Computed values

Formula & Theory & Remark & Gate electrode EWF [eV] \\
\hline
Ga3Cu/a-Al2O3 interface & r2SCAN & a learned potential made the glass; this method failed a lab check: effective work function on HfO₂ & 3.860 \\